DFT results

Q: What does r2SCAN + harmonic transition-state theory give for diffusion of interstitial Cl in titanium mononitride (TiN) (space group Fm-3m, cubic) (at the energy minimum Cl displaces one N atom and sits on its lattice site) (remark: not checked against measurements; the small cell strains the interstitial, raising its energy; the small cell strains the saddle, raising its energy; most of the impurity would be trapped at vacancies, so a measured diffusivity would be lower)?
A: The log₁₀[D(100 °C)/(m² s⁻¹)] is -44.6, the log₁₀[D(400 °C)/(m² s⁻¹)] is -28.1, the log₁₀[D(800 °C)/(m² s⁻¹)] is -20.5, the activation energy for diffusion from the Arrhenius slope at 400 °C is 2.74 eV and the log₁₀[D₀/(m² s⁻¹)] at 400 °C is -7.6.